the reaction N2O* → NO* + N* on Rh(111) precovered with 1.9 acac per nm², 1.57 nm² cell, acac: acetylacetonate
functional: rev-vdW-DF2
remark: this method missed its lab check on clean surfaces' barriers
ETS − EIS, with the adsorbed reactant as initial state: 0.26 eV
reverse reaction barrier with respect to separately adsorbed products: 2.20 eV
transition-state level on the energy profile, with the gas-phase reactant as zero: -0.38 eV